DFT results

| crystal | symmetry | system | theory | calculated energy gap [eV] |
|---|---|---|---|---|
| ordered AlP₀.₅As₀.₅ | P3m1 | - | HSE06 | 2.42 |
| ordered Cd₀.₅Hg₀.₅Br₂ | C2/m | 2D form, 1 layer | HSE06@PBE | 3.31 |
| In₅NP₃As | Imm2 | (010)-oriented surface, 6.1 Å film | HSE06 | 0.70 |
| BaMgC₂O₆ | R3̄m | (112̄0)-oriented surface, 5.0 Å film | HSE06@PBE | 5.76 |